Within DFT (PBE), In₂TaVO₈ (space group Amm2) (under uniaxial strain of +2.4% in the [010] direction, other dimensions fixed) is found to have a calculated band gap of 3.08 eV.

Within MS2, Sn2GeC (space group I212121) (remark: doubtful: so small a gap may close between the k-points) is found to have a calculated band gap of 0.02 eV.

Within WC, La₂NiSiS₆ (space group P4/mmm) is found to have a volume of 19.0 Å³ per atom.

Within DFT (PBE), L11 PtCu (space group R-3m) is found to have a density of 15.33 g/cm³, a mean distance to the nearest neighbour of 2.671 Å, a lattice constant a of 2.742 Å, a lattice constant c of 12.91 Å and a shortest distance from Pt to another atom of 2.671 Å. Experiment gives it a = 2.7, c = 12.9 Å (L1_1 (rhombohedral, ordered)). Experiment gives PtCu (hongshiite, R-3m) a density of 15.63 g/cm³.